DFT results

revTPSS predicts that a sheet of PoHgSe2 in C2/m (4 layers thick) has a directionally averaged hole effective mass (harmonic mean) of 0.518 m_0.
DFT (LDA) gives Y2Ir3GaSi4 in P-4m2 an average DOS within approximately ±0.4 eV of the Fermi level of 0.485 states/eV per atom.
HISS predicts that neutral antisite platinum on the sulfur sublattice (Pt_S) in La6PtSe3S2 in P-1 (36 atoms per supercell) has an average DOS within approximately ±0.4 eV of the Fermi level of 0.486 states/eV per atom.
DFT-HSE06 predicts that the (1 0 0) surface of AuAg4In in Cmmm (8.2 Å thick) (remark: doubtful) has an average DOS within approximately ±0.2 eV of the Fermi level of 0.267 states/eV per atom.
DFT-r2SCAN gives CaPdZnGa in R3m an average DOS within approximately ±0.2 eV of the Fermi level of 0.469 states/eV per atom and a ⟨vF⟩ of 5.984 10⁵ m/s.
DFT-r2SCAN gives the (0 0 1) surface of Hf2V2C3 in C2/m (5.0 Å thick) (remark: doubtful: it includes the strain energy of another functional's geometry) a surface energy of 2.54 J/m^2.
HISS predicts that the (1 0 0) surface of Ca2ZrO4 in Pbam (8.5 Å thick) has a theoretical smallest direct gap of 4.213 eV.
vdW-DF-C09 predicts that YScIr in Pnma has an average DOS within approximately ±0.4 eV of the Fermi level of 0.899 states/eV per atom.
DFT-PBEsol predicts that Cr2Hf2C3 in P-1 has an average DOS within approximately ±0.4 eV of the Fermi level of 0.565 states/eV per atom.
DFT-r2SCAN gives a neutral boron-site vacancy (V_B) in Cr3B2 in P4/mbm (30 atoms per supercell) a maximum host-atom displacement Δr_max of 0.050 Å.
RS-DDH gives a neutral Zn-on-Mg antisite in MgCdZnO3 in P63mc (48-atom cell) a theoretical largest spacing between adjacent energy levels near the Fermi level of 2.638 eV and a theoretical highest occupied to lowest unoccupied eigenvalue gap of 2.638 eV.
r²SCAN+rVV10 predicts that a tin dopant on a silicon site (Sn_Si) (12-fold site) in Cr2Nb2C3Si in P3m1 (25% Sn doping) has an average DOS within approximately ±0.4 eV of the Fermi level of 0.440 states/eV per atom, a spin polarisation in the vicinity of the Fermi level of 25.99 %, a net spin magnetization integrated over the cell of 17.02 μ_B and a largest local magnetic moment (spin contribution) of 2.175 μ_B.